Calculated properties

Q: What does RPBE on rescaled rev-vdW-DF2 geometries give for the outward F diffusion step at the Ti5Si3(0001) surface terminated by Si and Ti (2.1 F/nm², most stable site at 2.15–4.3 Å depth → most stable site at depth ≤ 2.15 Å) (remark: not checked against measurements)?
A: The overall barrier height excluding zero-point energy is 1.75 eV.